Calculated properties

- ZrHfS<sub>3</sub>Se [P3m1], Br-on-S substitution (Br<sub>S</sub>) (site 1 of 3), 1 in 12: PBE (remark: doubtful: it includes the strain energy of another functional's geometry) energy of substitution 0.40 eV
- Bi<sub>3</sub>Sb<sub>3</sub>Se<sub>4</sub>Te<sub>5</sub> [P1], As-on-Se substitution (As<sub>Se</sub>) (next to 3 Bi), 1 in 8: SevenNet-0+D3(BJ) (machine-learned potential) energy of substitution 0.93 eV
- TiSiC<sub>2</sub> [Cm], As-on-C substitution (As<sub>C</sub>) (site 3 of 10), 1 in 20: PET-OMat-S (machine-learned potential) energy of substitution 1.81 eV
- wurtzite InN [P6<sub>3</sub>mc], Ge-on-In substitution (Ge<sub>In</sub>), 1 in 18: revPBE+D3(BJ) (remark: doubtful: it includes the strain energy of another functional's geometry) energy of substitution -0.39 eV
- AlGaInBSb<sub>4</sub> [Cm], Pb-on-Ga substitution (Pb<sub>Ga</sub>), 1 in 4: r²SCAN energy of substitution 1.01 eV
- PdRuSi<sub>4</sub> [R-3m], Ge-on-Si substitution (Ge<sub>Si</sub>) (10-fold site), 1 in 16: MACE-MPA-0 (machine-learned potential) energy of substitution 0.28 eV
- Ca<sub>4</sub>Te<sub>3</sub>Se [Pm-3m], S-on-Se substitution (S<sub>Se</sub>), 1 in 4: MACE-MPA-0 (machine-learned potential) energy of substitution 0.09 eV
- MoNbS<sub>4</sub> [P-6m2], In-on-Nb substitution (In<sub>Nb</sub>), 1 in 4: PBE+D3(BJ) energy of substitution 4.27 eV
- In<sub>2</sub>SbBi, Si-on-Bi substitution (Si<sub>Bi</sub>) (site 2 of 3) in a sheet, 1 in 6: PBEsol (remark: doubtful) energy of substitution 1.25 eV
- GeSi3 [R3m], C substituting for Ge (site 2 of 4), 1 in 12: PBEsol (remark: doubtful) energy of substitution 1.20 eV
- MoWS<sub>2</sub>Se<sub>2</sub> [P-6m2], Sc-on-Mo substitution (Sc<sub>Mo</sub>), 1 in 4: PBE+D3(BJ) energy of substitution 0.08 eV
- Ga5P2As3 [R3m], C substituting for P (site 2 of 2), 1 in 8: PBE (remark: doubtful: it includes the strain energy of another functional's geometry) energy of substitution 3.00 eV
- TiW2CN2 [P-6m2], Mo substituting for W, 1 in 8: rev-vdW-DF2 (remark: doubtful: it includes the strain energy of another functional's geometry) energy of substitution -0.07 eV
- Ge5SiN8 [Pm], C substituting for N (site 2 of 8), 1 in 16: revPBE+D3(BJ) (remark: doubtful: it includes the strain energy of another functional's geometry) energy of substitution 2.68 eV
- Si<sub>2</sub>GeN<sub>4</sub> [P2<sub>1</sub>/m], C-on-N substitution (C<sub>N</sub>) (site 2 of 4), 1 in 16: MACE-MPA-0+D3(BJ) (machine-learned potential) energy of substitution 2.68 eV
- W<sub>4</sub>SSe<sub>7</sub> [P3m1], vanadium-on-W substitution (site 3 of 4), 1 in 12: MACE-MPA-0+D3(BJ) (machine-learned potential) energy of substitution -0.23 eV
- MoWO<sub>6</sub> [Pm], F-on-O substitution (F<sub>O</sub>) (site 2 of 6), under +3% of biaxial strain in the (001) plane (on the ordered crystal's own axes), 1 in 24: r2SCAN+rVV10 energy of substitution -0.90 eV
- Al<sub>4</sub>PAs<sub>2</sub>Sb [P-42m], N-on-P substitution (N<sub>P</sub>), 1 in 8: PBE energy of substitution 0.61 eV
- Al<sub>3</sub>Co [Pm-3m], Ga-on-Al substitution (Ga<sub>Al</sub>), 1 in 24: PET-MAD-S 1.6 (machine-learned potential) energy of substitution 0.38 eV
- Si<sub>4</sub>Ge<sub>3</sub>Sn [R3m], Bi-on-Sn substitution (Bi<sub>Sn</sub>), 1 in 4: r²SCAN (remark: doubtful: it includes the strain energy of another functional's geometry) energy of substitution 1.23 eV
- Mo<sub>3</sub>Ti [Pm-3n], Ta-on-Mo substitution (Ta<sub>Mo</sub>), 1 in 24: PET-OMat-S (machine-learned potential) energy of substitution -0.02 eV
- PtSnTe<sub>4</sub> [P2/m], Sb-on-Sn substitution (Sb<sub>Sn</sub>), 1 in 4: optB88-vdW (remark: doubtful: it includes the strain energy of another functional's geometry) energy of substitution 0.38 eV
- Al<sub>3</sub>Ga<sub>3</sub>As<sub>2</sub>Sb<sub>4</sub> [P1], Sn-on-Sb substitution (Sn<sub>Sb</sub>) (site 2 of 4), 1 in 8: LDA (remark: doubtful: it includes the strain energy of another functional's geometry) energy of substitution 0.72 eV
- NbTaN<sub>2</sub> [P-6m2], Bi-on-Ta substitution (Bi<sub>Ta</sub>), 1 in 9: r²SCAN energy of substitution 6.70 eV
- SiGe7 [P3m1], As substituting for Si, 1 in 4: AM05 (remark: doubtful: it includes the strain energy of another functional's geometry) energy of substitution 0.27 eV
- GeSi<sub>5</sub>N<sub>8</sub> [Pm], O-on-N substitution (O<sub>N</sub>) (site 3 of 8), 1 in 16: PBEsol energy of substitution 0.19 eV
- Co<sub>6</sub>MoTa [P4/mmm], Re-on-Mo substitution (Re<sub>Mo</sub>), 1 in 4: rSCAN (remark: doubtful: it includes the strain energy of another functional's geometry) energy of substitution 0.18 eV
- Ta4As3P [C2], Sb substituting for As (site 2 of 2), 1 in 12: r2SCAN+D3(BJ)-ATM energy of substitution 1.83 eV
- InS [P6<sub>3</sub>/mmc], Si-on-In substitution (Si<sub>In</sub>), 1 in 16: PBE+D3(BJ) energy of substitution 1.33 eV
- Co<sub>3</sub>Fe<sub>5</sub> [Im-3m], Ni-on-Co substitution (Ni<sub>Co</sub>), 1 in 12: PET-OMat-S (machine-learned potential) energy of substitution 0.27 eV
- AlScN<sub>2</sub> [R-3m], Si-on-Al substitution (Si<sub>Al</sub>), 1 in 8: PBE (remark: doubtful) energy of substitution 1.48 eV
- Ga<sub>3</sub>InS<sub>4</sub> [P3m1], Br-on-S substitution (Br<sub>S</sub>) (site 3 of 4), 1 in 16: rev-vdW-DF2 energy of substitution 0.81 eV